1. LaGaOSe2 (Pca21): DFT (r2SCAN) density 5.76 g/cm^3, decomposition energy (negative if stable) -12 meV/atom, E_coh per atom 4.99 eV atom⁻¹
2. B4Rh3Ru (Pmm2): DFT (r2SCAN) density 9.30 g/cm^3, decomposition energy (negative if stable) 22 meV/atom, E_coh per atom 6.32 eV atom⁻¹, density of states at the Fermi energy 0.21 per eV per atom
3. CoGa2Te4 (I-4): DFT (r2SCAN) largest atomic magnetic moment 2.28 μB, spontaneous magnetization 0.00 T, energetic preference for ferromagnetism over the lowest-lying alternative ordering -26 meV per magnetic atom
4. Rb2NaYCl6 (Fm-3m): hybrid DFT (HSE06) calculated minimum direct band gap 6.50 eV
5. yttrium orthoscandate (R3c): diffusion Monte Carlo on cohesion (with LDA's fixed nodes) DMC atomization energy per atom 7.23 eV atom⁻¹
6. Ga9Li8Sr2 (R3m): DFT (r2SCAN) density 4.11 g/cm^3, decomposition energy (negative if stable) 87 meV/atom, E_coh per atom 2.54 eV atom⁻¹, density of states at the Fermi energy 0.40 per eV per atom
7. beta′-NbRu: DFT (PBE) modulus of rigidity 55 GPa, modulus of elasticity 152 GPa
8. H2O12S3Sr2 (C2/c): r2SCAN+rVV10 density 3.27 g/cm^3, decomposition energy (negative if stable) 32 meV/atom, E_coh per atom 4.73 eV atom⁻¹